First-principles data

Task: estimate the r²SCAN result for RbAg2AsO4 in I-42m, tetragonal.
Answer: energy above hull 0.0 meV/atom, cohesive energy 3.73 eV/atom and density 5.74 g/cm³

Task: estimate the r²SCAN result for Ca2GaSi in P21/m, monoclinic.
Answer: wavelength (dip in reflectance) 490 nm and reflectance (dip in reflectance) 38 %

Q: What does r²SCAN give for BaIrGa6 in P4/mmm, tetragonal?
A: The nearest neighbours (Ga–Ga) is 2.57 Å, the nearest neighbours (Ir–Ga) is 2.58 Å and the nearest neighbours (Ba–Ga) is 3.36 Å.

Q: What does r2SCAN+rVV10 give for PtV2S6 in C2/m, monoclinic?
A: The electrons per atom (filled shells, Pt 5d) is 8.2, the band centre from the Fermi level (filled shells, Pt 5d) is -4.14 eV, the electrons per atom (filled shells, V 3d) is 3.7, the band centre from the Fermi level (filled shells, V 3d) is -2.57 eV, the electrons per atom (filled shells, S 3p) is 4.4 and the band centre from the Fermi level (filled shells, S 3p) is -3.26 eV.